First-principles data

orthorhombic La₂PdAs (space group Cmcm, No. 63) / v2-sregTM / DOS within ~0.2 eV of EF: 0.658 states/eV per atom
rhombohedral BaPdNiGa (space group R3m, No. 160), Zn_{Pd}, 1 of 8 replaced / PBEsol / DOS within ~0.4 eV of EF: 0.562 states/eV per atom
Ta2Nb (space group I4/mmm), (100) surface, 8.2 Å film / MACE-MPA-0 (machine-learned potential) / E_surf: 2.4 J/m2
rhombohedral In₂Ga₂PSb₃ (space group R-3m, No. 166), Ga_{Sb}⁰ (next to 6 Ga), 32-site supercell / r²SCAN / mean outward relaxation of the nearest neighbours around the defect: 0.051 Å / maximum change in position of a host atom: 0.053 Å